Computed values

| Crystal | Symmetry | System | Theory | Remark | Result |
|---|---|---|---|---|---|
| HgZn5Se3Te3 | P3m1 | neutral Se vacancy (site 3 of 3), 36-atom cell, from the pure elements | r2SCAN+SOC | doubtful: it includes the strain energy of another functional's geometry | formation energy 2.12 eV |
| K₃Mn₂O₈ | #166 | - | DFT-PBEsol | - | density of states within about 0.4 eV of the Fermi level 0.468 states/eV per atom; spin polarisation near the Fermi level 56.15 %; largest spin moment on one atom 0.368 μB |
| AlAs₅Ga₄ | #119 | Ge substitutional on As (site 1 of 3), 1 out of 15 | DFT-PBEsol | - | substitution energy 1.47 eV |
| AlGePt₄Sc₂(010) surface | #38 | film thickness 3.5 Å | DFT-r2SCAN | - | calculated band gap 0.00 eV |
| As₂CoCr(010) surface | #31 | film thickness 10.7 Å | DFT-PBEsol | - | density of states within about 0.2 eV of the Fermi level 0.589 states/eV per atom; spin polarisation near the Fermi level 17.80 %; largest spin moment on one atom 2.923 μB |
| Cd₄FeOSe₄(100) surface | #82 | film thickness 13.6 Å | DFT-HSE06 | doubtful | calculated band gap 0.90 eV |
| N₆Sc₅Y | #123 | neutral vacant N site (site 3 of 4), 48-atom simulation cell | DFT-HSE06 | - | calculated widest gap near the Fermi level 0.309 eV; calculated gap between filled and empty levels 0.000 eV |
| S₇SeTa₃W | #8 | N substitutional on S (site 6 of 7), 1 out of 21 | BEEF-vdW | - | density of states within about 0.4 eV of the Fermi level 0.490 states/eV per atom |
| Cs₂SnTe₄Zn(100) surface | #121 | film thickness 18.0 Å | DFT-HSE06 | - | electron affinity 3.76 eV |
| SrB2C2 | P4/mbm | (100) surface, 5.4 Å film | HSEsol+SOC | - | calculated band gap 2.18 eV |
| delafossite AlCuO₂ | #166 | Bi substitutional on Cu, 1 out of 13 | r2SCAN+D3(BJ) | - | net spin moment of the cell 2 μB; largest spin moment on one atom 0.177 μB |
| Ta2NbAsP2 | Amm2 | (010) surface, 10.0 Å film | r2SCAN+D3(BJ)-ATM | - | density of states within about 0.2 eV of the Fermi level 0.274 states/eV per atom |
| Cu₂P₂Th(112̄0) surface | #164 | film thickness 5.9 Å | DFT-PBEsol | - | electron affinity 3.67 eV |
| NiRu₄V₃ | #139 | - | SevenNet-l3i5 (machine-learned potential) | - | volume 13.4 Å³/atom |
| orthorhombic AgGaS₂(010) surface | - | film thickness 4.0 Å | r2SCAN+D3(BJ)-ATM | - | ionization energy 6.41 eV |
| MgY2Sc | - | (110) film, about 7 Å thick, with Cd for the outermost Mg | DFT-PBEsol | - | mean distance to the nearest neighbour 3.144 Å; height between the outermost atoms 4.890 Å; distance from a replaced site to the nearest atom of the rest of the film 3.110 Å |
| InN | - | Mn substitutional on In, x_Mn = 4.17% | OFR2 | doubtful: the moment doesn't fit the electron count, so bands are partly filled on this k-mesh | net spin moment of the cell 3.75 μB; largest spin moment on one atom 3.319 μB |
| AsIn₃NP | #8 | neutral vacant In site (next to 2 N), 36-atom simulation cell | DFT-r2SCAN | doubtful: the moment doesn't fit the electron count, so bands are partly filled on this k-mesh | net spin moment of the cell 0.681 μB; largest spin moment on one atom 0.258 μB |
| Ga4SnSb2Se | I-42m | S substituting for Sb, 1 in 8 | DFT-r2SCAN | - | calculated gap between filled and empty levels 0.000 eV |
| AlIn₃Se₆ | #8 | - | HSE06+D3(BJ) | - | calculated widest gap near the Fermi level 1.055 eV; calculated gap between filled and empty levels 1.055 eV |
| Cs4Li3AgTi2Te8 | C2 | - | vdW-DF-C09 | doubtful: it includes the strain energy of another functional's geometry | formation energy -1.00 eV/atom |
| As₂CdHg₄I₄ | #4 | neutral Hg-on-Cd antisite defect, 44-atom supercell, elemental reference states | PET-MAD-S 1.6+D3(BJ) (machine-learned potential) | - | formation energy 1.01 eV |
| BaAgCuSeS | C2/m | - | DFT (LDA) | doubtful: the cell and its end members may not have kept one structure | energy of mixing from BaAgCuSe2 and BaAgCuS2 in the Cmme structure 10.27 meV/atom |
| As₂In₃Sb(010) surface | #36 | film thickness 11.4 Å | DFT-r2SCAN | - | ionization energy 4.98 eV |